DFT results

Tl2CeCu2S4 (space group C2/m) was studied in r2SCAN meta-GGA, where its mean Bader charge (Tl) equals 0.63 e, its mean Bader charge (Ce) equals 1.90 e, its mean Bader charge (Cu) equals 0.49 e and its mean Bader charge (S) equals -1.03 e.
PbBeGeO$_4$ (space group Cm) was studied in r2SCAN meta-GGA, where its mean Bader charge (Pb) equals 1.44 e, its mean Bader charge (Be) equals 1.76 e, its mean Bader charge (Ge) equals 2.49 e and its mean Bader charge (O) equals -1.42 e.
Ti2CoNiPt2Zn2 (space group P-4m2) was studied in r2SCAN meta-GGA, where its mean Bader charge (Ti) equals 1.53 e, its mean Bader charge (Co) equals -0.19 e, its mean Bader charge (Ni) equals -0.37 e, its mean Bader charge (Pt) equals -1.55 e and its mean Bader charge (Zn) equals 0.30 e.
Dy$_3$FeGaSe$_7$ (space group P6$_3$) was studied in r2SCAN meta-GGA, where its mean Bader charge (Dy) equals 1.91 e, its mean Bader charge (Fe) equals 0.95 e, its mean Bader charge (Ga) equals 1.09 e and its mean Bader charge (Se) equals -1.11 e.
EuAcMg2 (space group P4/mmm) was studied in r2SCAN meta-GGA, where its mean Bader charge (Eu) equals 0.87 e, its mean Bader charge (Ac) equals 0.59 e and its mean Bader charge (Mg) equals -0.73 e.
CoSn$_4$ (space group P3$_1$21) was studied in r2SCAN meta-GGA, where its mean Bader charge (Co) equals -0.43 e and its mean Bader charge (Sn) equals 0.11 e.
Within r2SCAN meta-GGA, CaPt3Ge2 (space group C2/m) is found to have a mean Bader charge (Ca) of 1.45 e, a mean Bader charge (Pt) of -0.76 e and a mean Bader charge (Ge) of 0.41 e.
Within r2SCAN meta-GGA, CdZnS$_2$ (space group Cm) is found to have a mean Bader charge (Cd) of 0.93 e, a mean Bader charge (Zn) of 0.97 e and a mean Bader charge (S) of -0.95 e.
Within r2SCAN meta-GGA, Sc$_3$Rh$_5$B$_2$ (space group P4/mbm) is found to have a mean Bader charge (Sc) of 1.61 e, a mean Bader charge (Rh) of -0.93 e and a mean Bader charge (B) of -0.10 e.
Within r²SCAN+U, K$_4$NpPu$_3$O$_8$ (space group R$\bar{3}$m) is found to have a mean Bader charge (K) of 0.80 e, a mean Bader charge (Np) of 2.06 e, a mean Bader charge (Pu) of 1.99 e and a mean Bader charge (O) of -1.40 e.
LaPdGe3 (space group I4mm) was studied in r2SCAN meta-GGA, where its mean Bader charge (La) equals 1.59 e, its mean Bader charge (Pd) equals -0.80 e and its mean Bader charge (Ge) equals -0.26 e.
Cs$_3$CuCl$_4$ (space group Pmn2$_1$) was studied in r²SCAN+rVV10, where its mean Bader charge (Cs) equals 0.86 e, its mean Bader charge (Cu) equals 0.57 e and its mean Bader charge (Cl) equals -0.78 e.
La$_2$FeZnN (space group P4/mmm) was studied in r2SCAN meta-GGA, where its mean Bader charge (La) equals 1.33 e, its mean Bader charge (Fe) equals 0.11 e, its mean Bader charge (Zn) equals -1.12 e and its mean Bader charge (N) equals -1.65 e.
Within r2SCAN meta-GGA, Ti$_3$V$_2$Si$_3$ (space group P6$_3$/mcm) is found to have a mean Bader charge (Ti) of 1.15 e, a mean Bader charge (V) of 0.75 e and a mean Bader charge (Si) of -1.65 e.
Zr$_3$Fe$_2$Zn$_3$ (space group P$\bar{6}$2m) was studied in r2SCAN meta-GGA, where its mean Bader charge (Zr) equals 1.34 e, its mean Bader charge (Fe) equals -1.07 e and its mean Bader charge (Zn) equals -0.63 e.
BiAlO$_3$ (space group C2/c) was studied in r2SCAN meta-GGA, where its mean Bader charge (Bi) equals 1.97 e, its mean Bader charge (Al) equals 2.59 e and its mean Bader charge (O) equals -1.52 e.
Within r2SCAN meta-GGA, Sc2VInN (space group P4/mmm) is found to have a mean Bader charge (Sc) of 1.52 e, a mean Bader charge (V) of 0.78 e, a mean Bader charge (In) of -1.84 e and a mean Bader charge (N) of -1.98 e.
Within r2SCAN meta-GGA, Mg2Pt9Sb (space group P4/mmm) is found to have a mean Bader charge (Mg) of 1.66 e, a mean Bader charge (Pt) of -0.49 e and a mean Bader charge (Sb) of 1.06 e.
Within r2SCAN meta-GGA, ZrPdGa2 (space group Cmcm) is found to have a mean Bader charge (Zr) of 1.54 e, a mean Bader charge (Pd) of -1.14 e and a mean Bader charge (Ga) of -0.20 e.
La4Cu3Zn (space group Pmm2) was studied in r2SCAN meta-GGA, where its mean Bader charge (La) equals 1.06 e, its mean Bader charge (Cu) equals -1.09 e and its mean Bader charge (Zn) equals -0.98 e.
CsK$_2$AlAs$_2$ (space group Ibam) was studied in r²SCAN+rVV10, where its mean Bader charge (Cs) equals 0.66 e, its mean Bader charge (K) equals 0.75 e, its mean Bader charge (Al) equals 1.89 e and its mean Bader charge (As) equals -2.02 e.
Within r2SCAN meta-GGA, ScHf$_2$Fe$_4$Si$_4$ (space group C2/m) is found to have a mean Bader charge (Sc) of 1.60 e, a mean Bader charge (Hf) of 1.56 e, a mean Bader charge (Fe) of -0.29 e and a mean Bader charge (Si) of -0.90 e.
Cd$_3$Zn$_3$(BO$_3$)$_4$ (space group R3) was studied in r2SCAN meta-GGA, where its mean Bader charge (Cd) equals 1.36 e, its mean Bader charge (Zn) equals 1.37 e, its mean Bader charge (B) equals 2.41 e and its mean Bader charge (O) equals -1.48 e.
Li$_4$PtRhO$_6$ (space group C2) was studied in r2SCAN meta-GGA, where its mean Bader charge (Li) equals 0.91 e, its mean Bader charge (Pt) equals 1.56 e, its mean Bader charge (Rh) equals 1.55 e and its mean Bader charge (O) equals -1.12 e.